{"formula": "monoclinic HfO2", "sg": "No. 14", "case": "interstitial B atom, μ_tot(q = +3) = 0 μB, μ_tot(q = +2) = 1 μB, q = +2 in a metastable atomic configuration", "xc": "DFT (r2SCAN)", "remark": "one charge is never the lowest (negative U); the host also self-traps holes; such values missed their lab check", "emission width at 0 K (hole capture at charge +2) [eV]": 0.52}